## Be4 C1 N4 (space group No. 215)
DFT (r2SCAN) results
compression modulus: 260 GPa

## 1T-ZrS₂
diffusion Monte Carlo on cohesion (with LDA's fixed nodes, against r2SCAN+rVV10) results
DMC correction to the cohesive energy: -0.16 eV per atom

## Si2Bi2Se (space group P-3)
r2SCAN+rVV10 results
mean atomic volume: 27.6 Å^3/atom

## Au1 Ni2 Pd3 (space group No. 38)
DFT (r2SCAN) results
largest atom-resolved magnetic moment: 1.10 μ_B
magnitude of the spin polarization at the Fermi level: 57 %

## Al1 Co2 La1 O5 (space group No. 1)
r2SCAN+U results
calculated density: 6.21 g/cm3
E_hull (compound itself excluded from the hull): 54 meV/atom

## Er1 O6 Se1 Y1 (space group No. 2)
r2SCAN+rVV10 results
calculated density: 6.28 g/cm3
E_hull (compound itself excluded from the hull): -4 meV/atom

## Co3 Fe5 Ni2 (space group No. 123)
DFT (r2SCAN) results
calculated density: 8.32 g/cm3
E_hull (compound itself excluded from the hull): 63 meV/atom
atomisation energy per atom: 4.80 eV per atom
density of states at the Fermi energy: 0.86 per eV per atom

## wurtzite MgTe (space group P63mc)
a fit to the RPA's screening (on r2SCAN's bands) results
inverse screening length: 1.09 Å⁻¹

## Be1 Lu2 O4 (space group No. 12)
a learned potential, Reuss's bound at 300 K, on a structure that the potential relaxed and DFT didn't results
MLFF Reuss bound on the bulk modulus at T = 300 K: 197.5 GPa

## Ca1 F6 Ti1 (space group No. 225)
DFT (r2SCAN) results
shear modulus G: 26 GPa
Young's modulus: 68 GPa

## F1 Mo1 S4 V1 (space group No. 1)
r2SCAN+rVV10 results
remark: the magnetic order is undecided
net magnetization: 0.17 Bohr magnetons per atom

## Ba2 Se5 V2 (space group No. 12)
DFT (r2SCAN) results
formation energy: -1.49 eV per atom